DFT results

Formula & Method & Net Bader charge on the adsorbate [e] & Work function change on adsorption (one adsorbate per 1.35 nm²) [eV] & Highest harmonic wavenumber of the adsorbate [cm-1] \\
\hline
adsorbed Ru(CH$_{3}$C(O)CHC(CH$_{2}$)O) on Ru(10$\bar{1}$5) & rev-vdW-DF2 & -0.73 & -0.18 & 3092 \\